DFT results

PBEsol, with independent particles gives HfAu (Pm-3m) (gap: HSE06, wavelength: 365, period: 100, width: 30, height: 150) a 365 nm refractive index (RI) of the film of 2.50 and a k (film, λ = 365 nm) of 1.55.

r2SCAN gives zinc-blende BeS (F-43m) a r2SCAN-calculated ε$_{inf}$ of 4.94.

strained cells' levels (r²SCAN, without spin-orbit coupling) gives LaGaOSe2 (Pca21) a CBM deformation potential E$_{def}$ of 5.0 eV.

Boltzmann equation in r²SCAN gives Sr2La2O5 (Cmce) an off-diagonal share of the lattice thermal conductivity at room temperature from r2SCAN Boltzmann transport of 25.06 %, a max/min LTC anisotropy at room temperature (DFT-r2SCAN + BTE) of 1.22, a minimum principal component of κ$_{ph}$(300 K) from the BTE at the r²SCAN level of 1.88 W/(m·K), an average frequency-normalised phonon linewidth at room temperature (Boltzmann transport, r2SCAN) of 4.73 % and an avg. lattice thermal conductivity (LTC) at room temperature with the r2SCAN meta-GGA of 2.15 W/(m·K).

r2SCAN gives CrFeSi$_{2}$ (No. 4) (remark: the magnetic order is undecided) a maximum magnetic moment on an individual atom of 1.50 μB, a spontaneous magnetization of 0.00 T, a Fermi-level spin polarization magnitude of 0.00 % and an energy of the lowest non-ferromagnetic order relative to the ferromagnetic state of -1 meV per magnetic atom.

r2SCAN gives the (104) surface of NdPd2Sn2 (P4/nmm) a surface energy of 1.07 J m-2.

r²SCAN, for the best-conducting or the mean polarisation predicts that γ-MoC (P-6m2) (remark: above a zero of ε1 at 0.84 eV that is too damped to count) has a ħω_p of the lowest plasmon (most conductive polarisation or polarisation average) of 14.92 eV.

Experiment gives Ni7Zn6Ge2 (Fd-3m) a density of 8.35 g/cm³ (filled Ni2Ti type, X-ray density, X-ray diffraction). r2SCAN gives Ni$_{7}$Zn$_{6}$Ge$_{2}$ (No. 227) a theoretical density of 8.58 g/cm3, a decomposition energy (negative if stable) of 22 meV per atom, a cohesive energy of 3.51 eV/atom and an electronic DOS g(E$_{F}$) of 0.41 per eV per atom.

Boltzmann equation in r²SCAN, with Al's mass set to 80 gives Sm2AlS (Cmcm) (temperature: 300, mass of: Al, mass: 80.0) (remark: without scattering by electrons; metallic, and in good metals electrons carry most of the heat; the lattice part leaves out scattering by electrons, so may be too high) a directionally averaged κ$_{L}$ at room temperature from the r2SCAN phonon BTE with one element's mass altered of 5.50 W/(m·K), a maximum directional κ$_{L}$ at room temperature from the r2SCAN phonon Boltzmann transport equation with one element's mass modified of 7.09 W/(m·K), a lattice thermal conductivity along the least conductive direction at room temperature (BTE, r2SCAN, one element's atomic mass modified) of 3.47 W/(m·K), a ratio of maximum to minimum directional lattice thermal conductivity at room temperature from the Boltzmann transport equation with r2SCAN and an altered atomic mass for one element of 2.04, a κ$_{lat}$ (avg., isotopically pure, 300 K, r2SCAN-BTE, mass of one element modified) of 5.72 W/(m·K) and a BTE-calculated LTC along the a axis at room temperature using r2SCAN with one element assigned a different mass of 5.94 W/(m·K).

r²SCAN+DMFT at 600 K with a fixed double counting, paramagnetic, with an assumed rate for phonons predicts that Ba4ZrRu3O12 (R-3m) (double counting: fixed, bands: r2scan, kelvin: 600) has a paramagnetic ρ$_{DMFT}$(600 K) of 1066 μΩ-cm and a thermopower S (DMFT, PM phase, 600 K) of 14.1 μV K⁻¹.

r2SCAN gives LaCuGaGe (No. 63) a r2SCAN resistivity of a square wire of width 8 nm at room temperature, including any spin-orbit correction of 43.0 μΩ-cm, a Drude momentum relaxation time of electrons at room temperature in r2SCAN, with any spin-orbit coupling correction included of 8.8 fs, an electrical resistivity due to phonon scattering at 77 K in the Ziman approximation, using r2SCAN with any correction for spin-orbit interaction of 5.42 μΩ-cm, a plasma energy ħω_p calculated with r2SCAN, including any SOC shift of 4.35 eV, a r2SCAN phonon-limited temperature coefficient of resistivity α at room temperature with any correction for spin-orbit coupling of 0.352 % per K and a maximum-to-minimum directional resistivity ratio from r2SCAN with any spin-orbit coupling correction of 1.76.

r²SCAN+rVV10 predicts that Ba$_{2}$TaS$_{4}$ (No. 139) has a shear modulus of 36 GPa and an E-modulus of 92 GPa.